Calculated properties

According to DFT (r2SCAN), BaLaPd$_4$Sn$_2$ (P-6m2) has an interband imaginary permittivity ε″ at 0.5 eV of 32, an interband imaginary permittivity ε″ at 0.75 eV of 22, an interband imaginary permittivity ε″ at 1 eV of 15, an interband imaginary permittivity ε″ at 1.25 eV of 8.1, an interband imaginary permittivity ε″ at 1.5 eV of 6.6 and an interband imaginary permittivity ε″ at 2 eV of 7.5.